DFT results

We ran RPBE//r²SCAN+rVV10 on the removal of one surface atom as SiBr2(g) on initially unpassivated silicon (111), 2×2 adatom model with rest atoms, after adsorbing 10.4 bromine atoms per nm² (1.53 nm² surface cell) (remark: not checked against measurements; a rebuilt layer, which a real surface needn't reach; an upper bound) and found that its removal energy at the easiest site found, with any ligands taken from the surface is 0.78 eV.